We ran r²SCAN on diamond cubic Si (space group #227) and found that its elastic shear modulus is 69 GPa and its E is 166 GPa. Experiment gives it a shear modulus of 64.1 GPa and a Young's modulus of 165 GPa (bulk).